DFT results

According to MACE-MPA-0 (machine-learned potential), La4Ni3PdZn2 in Cm has a S-wave velocity of the polycrystalline material of 1.490 km/s and an elastic Debye temperature θD of 180.4 K.
At the DFT-r2SCAN level, Rh2AgAu3Zn6 in I4mm shows a S-wave velocity of the polycrystalline material of 1.824 km/s and an elastic Debye temperature θD of 249.2 K.